bare Pt(111) surface relative to amorphous SiO2 with 4.1 OH nm⁻², initial uptake of trichloro(cyclopentadienyl)hafnium with no inhibitor, P_prec = 10 Pa; transition-state theory on r²SCAN+rVV10 (no better than guessing on published processes) (remark: this method missed its lab check on sticking probabilities; first steps on ideal surfaces, not a film's selectivity; one patch of a glass that a learned potential made; the slab has a lower form; this approach missed its lab check on selectivity; uptake on Pt(111) may be too high; uptake on SiO2 may be too low); log10 of the uptake rate on Pt(111) over that on SiO2 (150 °C): 1.2; log10 of the uptake rate on Pt(111) over that on SiO2 (250 °C): 2.2; log10 of the uptake rate on Pt(111) over that on SiO2 (350 °C): 2.8